Simulation summary

1. Nb2PtS5 (space group C2/m): r2SCAN meta-GGA volume 19.1 Å³/atom
2. CaInTaO5 (calcium indium tantalum oxide) (space group C2/c): r2SCAN meta-GGA volume 15.1 Å³/atom
3. Cr2VTe6 (chromium vanadium telluride) (space group C2/m): r2SCAN+rVV10 volume 26.0 Å³/atom
4. C10H8CaF4O6 (space group C2/c): r2SCAN+rVV10 volume 11.8 Å³/atom
5. K2BiIO6 (space group Fm-3m): r2SCAN meta-GGA volume 14.7 Å³/atom
6. Li2CaSnBr6 (lithium calcium tin bromide) (space group R3): r2SCAN+rVV10 volume 27.8 Å³/atom
7. Ti3Nb2B6 (titanium niobium boride) (space group Cmmm): r2SCAN meta-GGA volume 10.3 Å³/atom
8. YPdGa5 intermetallic (space group P4/mmm): r2SCAN meta-GGA volume 18.4 Å³/atom
9. Sc4Ag3Ga intermetallic (space group R-3m): r2SCAN meta-GGA volume 19.7 Å³/atom
10. Ag5Ga4 intermetallic (space group Immm): r2SCAN meta-GGA volume 17.0 Å³/atom
11. Au1 S2 Sc4 Se1 (space group P2/m): r2SCAN meta-GGA volume 19.3 Å³/atom
12. YMn5Al7 (space group Cm): r2SCAN meta-GGA volume 15.6 Å³/atom